Calculated properties

compound	symmetry	case	theory	remark	magnetic moment [μB per atom]
Ba3V2O3S4	P63	-	PBEsol	-	0.15
ErLi2Au3	No. 123	-	PBEsol	not the ground state; doubtful: a reported test of magnetic order or of stability may not show what is said of it	0.40
NiCoAl4	P3m1	-	r2SCAN	-	0.15
HfTi2Cr2N5	No. 160	+1.6% biaxial strain in the (0001) plane	LDA	-	0.51
MnC2N2S2	C2/m	spins parallel	rev-vdW-DF2	-	0.71
C6H18Cr2N12	No. 148	at 2 GPa	DD-RSH-CAM	-	0.16
Cr3Sn	Pm-3n	on the lattice of Mo3Sn	r²SCAN+SOC	-	2.50
CaLa2RhO6	R-3	-1.5% biaxial strain in the (0001) plane	HSE06	-	0.10
Ni2Si	No. 194	on the lattice of Pd2Si	AM05	-	0.00
Fe4IrCuGe2	No. 115	-	HSE06	-	1.49
wolframite-type MnMoO4	P2/c	-	PBEsol	-	0.83
Sr2Co2CuO5	No. 38	on the lattice of Ca2Co2CuO5	r2SCAN	-	0.48